DFT results

1. clean m-HfO₂(001), C atom (bonded to 3 H and In, and to Hf of the surface) of intact adsorbed InMe3, 0.95 nm⁻² coverage: r2SCAN on r2SCAN+rVV10 geometries (remark: the surface is metastable, as it has a lower form) Bader charge of C (ground state) -0.57 e, Bader charge of C (with the core hole, counting its charge) -1.32 e, adsorbate's gain of Bader electrons with the core hole (which overstates the charge transfer) 0.24
2. clean Pd(111) surface, surface Pd atom (bonded to H and 9 Pd; level with the adsorbate-free surface's top heavy atom; one of 3 alike) beside the adsorbed product of the step H2O → OH* + H* (H2O dissociates at a bond to H), 0.95 nm⁻² coverage: RPBE ΔSCF on r2SCAN+rVV10 geometries (remark: the product may have lower forms) core-level Pd 3d5/2 binding energy (from the Fermi level, calibrated to one measured line) 335.04 eV, core-level Pd 3d5/2 binding-energy shift (relative to the substrate's own line) -0.05 eV
3. amorphous indium gallium zinc oxide with an atomic ratio of In:Ga:Zn = 1:4:1, Ga atom (bonded to 4 O; 3.79 Å from the defect) at an O vacancy (charge 0; the missing O was bonded to 1 Ga and 2 Zn; nearest metals Zn at 1.5 Å, Ga at 1.7 Å, Zn at 1.9 Å, Ga at 3.2 Å and In at 3.6 Å): r2SCAN meta-GGA (remark: such values missed their lab check; a learned potential made the glass; includes a lasting rearrangement of the glass) quadrupole coupling C_Q of ⁷¹Ga 10.0 MHz, field-gradient asymmetry η 0.66
4. HfSiO4 (I41/amd), interstitial Mn, with the pure elements as reservoirs: HSE06 hybrid DFT (remark: a lower state may be missing; a hybrid suits this metal reservoir poorly; not checked against measurements) formation energy with Fermi level at valence band top (charge 0) 5.48 eV, formation energy with Fermi level at valence band top (charge -1) 11.63 eV, formation energy with Fermi level at valence band top (charge -2) 17.88 eV, formation energy with Fermi level at valence band top (charge -3) 24.27 eV
5. bond-breaking step (CH₃)₂NNH₂* → CH₃N(CH₂)NH₂* + hydrogen adatom on iridium (111) with a preadsorbed PF₃ density of 2.9 nm⁻², lateral cell area: 1.03 nm²: harmonic transition-state theory on optB88-vdW//rev-vdW-DF2 (remark: the same calculation in rev-vdW-DF2 missed its lab check on clean surfaces' barriers; any barrier to entering the layer is left out; may be too fast, as any rise to the separated fragments isn't counted) log10 of the reaction probability per collision from the gas (300 °C, if the layer doesn't block it) 0.0
6. B on a Si site at the Si-terminated NiSi₂(111)/O-terminated α-quartz SiO₂(0001) coincidence interface, one impurity atom per 0.88 nm², near-coincidence match of 7:4 surface cells, in-plane rotation 19.1°, misfit accommodated by straining SiO₂ 2.4% and 2.4%: r2SCAN meta-GGA (remark: this method missed its lab check; an idealized interface, with no sites tried inside the SiO2; the partner has distorted; the conductor would break within itself first; the bare oxygen-rich face may have a lower form) Rice-Wang change in the work of separation per solute atom (negative if embrittling) (solute on the NiSi2 fracture surface) 0.14 eV, change in the work of separation per area (solute on the NiSi2 fracture surface) 0.03 J/m²
7. α-cristobalite SiO2(101) with 4.9 single silanols per nm², band of the O-H stretch of hydrogen-bonded OH bonded to Si (one mode per cell) at the reacting site before the step O-MoCl4* + SiH4 → O-MoHCl3* + SiH3Cl (earlier: MoCl5 binds at O-H and loses Cl as HCl), 1.6 nm² cell: r2SCAN+rVV10 (remark: such values missed their lab check in r2SCAN+rVV10; rough for a hydrogen-bonded group) anharmonic wavenumber (Morse estimate) 3418 cm-1
8. surface step SiH₃N(C(CH₃)(NCH₃))(CH₃)* → Me-amd* + SiH₃* on the Ni/Si-terminated NiSi(010) surface (axes b < a < c), Me-amd: N,N'-dimethylacetamidinate: harmonic transition-state theory on rev-vdW-DF2 (remark: this method missed its lab check on barriers; a pose with a barely broken bond is lower; it probably has a faster way to split) log10 of the backward rate constant in s⁻¹ (300 °C, per site at unit coverages) 1.3